DFT results

crystal	space group	case	functional	remark	result
HfNb3C4	R-3m	neutral C interstitial, 32-atom cell	r2SCAN	-	DOS near EF (about ±0.4 eV) 0.292 states/eV per atom
Si2GeC	P-4m2, #115	-	PBEsol	-	DOS near EF (about ±0.4 eV) 0.186 states/eV per atom; ω_max(Γ) of the simulation cell 612.3 1/cm
In2NP	P3m1	(11-20) surface, 9.5 Å film	PBEsol	-	ionisation energy 5.06 eV
ordered HfNi4As1.5P0.5	Amm2, #38	-	PET-OMat-S (machine-learned potential)	-	formation enthalpy -0.56 eV atom⁻¹
fluorite-type LuH2	Fm-3m, #225	neutral native H interstitial, H-rich environment, 24 atoms per supercell	r²SCAN+rVV10	doubtful: it includes the strain energy of another functional's geometry	defect formation enthalpy ΔHf -0.30 eV
PtSn4-type IrSn4(110) slab	-	thickness t = 5.6 Å	PET-OMat-S (machine-learned potential)	-	surface energy γ 0.47 J/m2
Mg3La3Tl2Ga	P-6, #174	-	WC	doubtful: it includes the strain energy of another functional's geometry	enthalpy of mixing ΔH_mix from the P-62m end members MgLaTl and MgLaGa -1.268 meV atom⁻¹
Mg2Si	Fm-3m	neutral Si-on-Mg antisite, 24-atom cell	r2SCAN	-	mean outward relaxation of the nearest neighbours around the defect -0.101 Å; greatest distance moved by any host atom 0.101 Å